DFT results

formula & case & functional & remark & ΔBE(In 3d) relative to the In mean in the defect-free film [eV] \\
\hline
amorphous InGaZnO4 of low density (4.75 g/cm³) & In atom (with a share of the trapped electrons; neighbours O at 2.14, 2.18, 2.29 and 2.54 Å; nearest metal In at 2.86 Å; 1.94 Å from the defect) at an O vacancy (charge 0; the missing O was bonded to 3 In; nearest metals In at 1.9 Å, In at 2.1 Å, In at 2.4 Å, Ga at 3.3 Å and Ga at 3.6 Å) & LAK ΔSCF on r²SCAN geometries & not checked against measurements; a learned potential made the glass & 0.38 \\